First-principles data

r2SCAN run on BaCaPt4Bi2Sb2 [Pm], 1 + 1 superlattice finished: mean bond length at the Ba site for 17-fold coordination = 3.661 Å, mean bond length at the Ca site for 17-fold coordination = 3.601 Å